Relaxed structures from a DFT study of interstitial H at the Σ5 (310)[001] symmetric tilt grain boundary in θ-CuAl2

They can include metastable forms and reference structures, such as a clean host or a free molecule. Learned potentials proposed many of the starting structures, and made any amorphous part.

A bicrystal and its third vector (Al112Cu56H), relaxed in r2SCAN:
169
Lattice="9.5995 0 -0.001 -2.3999 9.489 -0.009 -0.0028 -0.0261 26.7323" pbc="T T T"
Cu 1.184 1.062 -0.001
Cu 3.589 1.06 0.001
Cu 5.984 1.062 0.001
Cu 8.39 1.062 0
Al -0.013 3.396 0.002
Al 4.786 3.396 0.001
Al 2.387 5.232 0.003
Al 7.185 5.222 0.002
Al -0.016 6.386 0.002
Al 4.789 6.388 0
Al 2.384 8.309 0.002
Al 7.184 8.309 0
Al -0.014 8.806 1.518
Al 4.785 8.808 1.518
Al 2.388 2.553 1.646
Al 7.187 2.551 1.651
Cu -1.186 4.744 1.99
Cu 1.161 4.742 1.991
Cu 3.612 4.744 1.989
Cu 5.959 4.742 1.991
Al -0.014 0.728 2.249
Al 4.785 0.729 2.249
Al 2.383 6.948 2.267
Al 7.185 6.947 2.266
Al -0.018 3.114 3.518
Al 4.785 3.114 3.519
Al -0.015 6.299 3.621
Al 4.787 6.299 3.621
Cu -1.211 8.556 3.79
Cu 1.18 8.559 3.792
Cu 3.588 8.556 3.791
Cu 5.981 8.557 3.789
Al 2.385 1.3 4.078
Al 7.185 1.297 4.084
Al 2.384 4.498 4.219
Al 7.186 4.5 4.219
Al 2.382 6.936 5.38
Al 7.183 6.933 5.386
Al -0.015 0.59 5.47
Al 4.784 0.592 5.469
Cu 1.185 2.827 5.731
Cu 3.582 2.826 5.732
Cu 5.986 2.828 5.736
Cu 8.382 2.827 5.735
Al -0.016 5.071 6.006
Al 4.784 5.07 6.004
Al -0.018 8.295 6.058
Al 4.787 8.291 6.052
Al 2.381 1.193 7.299
Al 7.183 1.188 7.29
Al 2.383 4.407 7.346
Al 7.183 4.403 7.361
Cu -1.215 6.653 7.621
Cu 1.181 6.656 7.612
Cu 3.584 6.657 7.608
Cu 5.981 6.652 7.618
Al 2.38 8.89 7.88
Al 7.186 8.89 7.879
Al -0.016 2.543 7.965
Al 4.783 2.545 7.965
Al -0.026 4.984 9.13
Al 4.788 4.985 9.13
Al -0.018 8.178 9.271
Al 4.783 8.178 9.265
Cu 1.182 0.922 9.564
Cu 3.58 0.925 9.563
Cu 5.99 0.916 9.55
Cu 8.375 0.918 9.552
Al 2.38 3.187 9.731
Al 7.18 3.183 9.741
Al 2.385 6.373 9.822
Al 7.181 6.358 9.839
Al -0.044 2.537 11.067
Al 4.807 2.53 11.065
Al 7.157 8.744 11.107
Al 2.405 8.751 11.11
Cu 1.199 4.759 11.33
Cu 3.562 4.752 11.333
Cu 6.006 4.733 11.388
Cu 8.352 4.739 11.387
Al -0.026 6.917 11.71
Al 4.782 6.915 11.706
Al 2.381 0.528 11.777
Al 7.18 0.655 11.833
H 2.38 2.112 12.419
Al 4.718 4.148 13.341
Al 0.04 4.164 13.341
Al 2.379 6.018 13.337
Al -0.086 1.141 13.366
Al 4.845 1.136 13.366
Al 7.182 3.1 13.384
Al 7.181 6.069 13.365
Cu -1.228 8.419 13.364
Cu 1.188 8.407 13.366
Cu 3.577 8.374 13.37
Cu 5.977 8.381 13.369
Al 2.374 2.941 13.936
Al 7.18 0.627 14.897
Al 2.38 0.477 15.008
Al -0.031 6.9 15.013
Al 4.783 6.895 15.019
Cu 6.001 4.683 15.319
Cu 8.356 4.686 15.318
Cu 1.194 4.731 15.381
Cu 3.564 4.723 15.382
Al 2.401 8.69 15.638
Al 7.162 8.684 15.639
Al -0.007 2.497 15.669
Al 4.766 2.495 15.669
Al 2.381 6.33 16.913
Al 7.184 6.301 16.881
Al 2.379 3.134 17.018
Al 7.179 3.156 16.992
Cu 1.176 0.865 17.206
Cu 3.585 0.87 17.207
Cu 5.988 0.886 17.17
Cu 8.373 0.883 17.168
Al -0.019 8.126 17.468
Al 4.779 8.137 17.465
Al -0.031 4.935 17.595
Al 4.789 4.94 17.591
Al -0.021 2.504 18.772
Al 4.783 2.508 18.771
Al 2.387 8.836 18.855
Al 7.175 8.835 18.856
Cu -1.218 6.599 19.114
Cu 1.177 6.601 19.125
Cu 3.583 6.605 19.121
Cu 5.98 6.602 19.108
Al 7.179 1.141 19.44
Al 2.379 4.363 19.392
Al 7.181 4.355 19.381
Al 2.38 1.134 19.456
Al -0.022 5.019 20.732
Al 4.785 5.023 20.726
Al -0.018 8.234 20.686
Al 4.781 8.239 20.678
Cu 1.182 2.779 21.003
Cu 3.579 2.78 21.003
Cu 5.982 2.779 21.001
Cu 8.378 2.776 21.001
Al -0.019 0.539 21.266
Al 4.779 0.541 21.265
Al 7.179 6.882 21.347
Al 2.38 6.882 21.355
Al 2.381 4.449 22.518
Al 7.182 4.448 22.517
Al 2.38 1.248 22.652
Al 7.181 1.249 22.653
Cu -1.216 8.506 22.946
Cu 1.177 8.509 22.947
Cu 3.585 8.508 22.943
Cu 5.976 8.508 22.942
Al -0.019 6.248 23.113
Al 4.783 6.248 23.111
Al -0.019 3.065 23.219
Al 4.779 3.064 23.219
Al -0.019 0.678 24.485
Al 4.78 0.679 24.487
Al 2.381 6.899 24.468
Al 7.181 6.896 24.466
Cu -1.191 4.694 24.748
Cu 1.156 4.694 24.748
Cu 3.608 4.696 24.748
Cu 5.955 4.693 24.744
Al 2.384 2.503 25.087
Al 7.183 2.502 25.087
Al -0.019 8.754 25.219
Al 4.78 8.755 25.217
